Simulation summary

According to LDA, a neutral tin monovacancy (next to 2 Ge and 2 Sn) in ordered Si0.5Ge0.25Sn0.25 (Pmm2, orthorhombic) (supercell of 32 atoms) has an electronic DOS in a window of about ±0.4 eV centered on the Fermi energy of 0.189 states/eV per atom.
According to r²SCAN, a neutral zirconium monovacancy (site 2 of 3) in Zr5P2Se4 (C2/m, monoclinic) (supercell of 33 atoms) has an electronic DOS in a window of about ±0.4 eV centered on the Fermi energy of 0.372 states/eV per atom.
According to HISS, a silicon dopant on a gallium site (site 1 of 3) in Sr2Cu3Ga4Ge (P-4m2, tetragonal) (12.5% Si-doped) has an electronic DOS in a window of about ±0.4 eV centered on the Fermi energy of 0.307 states/eV per atom.
According to HSE, ZrCrAlC (P-6m2, hexagonal) has an electronic DOS in a window of about ±0.4 eV centered on the Fermi energy of 0.274 states/eV per atom, a spin polarisation near the Fermi level of 2.72 % and a largest single-site spin moment (m_max) of 2.337 Bohr magnetons.
At the r²SCAN level, a neutral magnesium monovacancy in MgLaRh4 (F-43m, cubic) (supercell of 24 atoms) shows an electronic DOS in a window of about ±0.4 eV centered on the Fermi energy of 0.894 states/eV per atom.
According to r2SCAN+rVV10, a neutral cobalt monovacancy (site 1 of 2) in NbW2MoCo8 (P-4m2, tetragonal) (supercell of 24 atoms) has an electronic DOS in a window of about ±0.4 eV centered on the Fermi energy of 1.064 states/eV per atom, a spin polarisation near the Fermi level of -25.61 %, a net spin magnetic moment per cell of 28.82 Bohr magnetons and a largest single-site spin moment (m_max) of 1.926 Bohr magnetons.
According to HSE, C substituting for N (site 2 of 3) in Ti8N4O (P-4m2) (1 in 8) has an electronic DOS in a window of about ±0.4 eV centered on the Fermi energy of 0.415 states/eV per atom.
At the r2SCAN+SOC level, a boron dopant on a carbon site (site 5 of 6) in TiMo3Si2C6 (P3m1, trigonal) (substituted fraction x = 1/24) (remark: doubtful: the cells may differ in a second way, such as a distortion that only some of them made, so their differences needn't come from the stated change) shows an electronic DOS in a window of about ±0.4 eV centered on the Fermi energy of 0.398 states/eV per atom.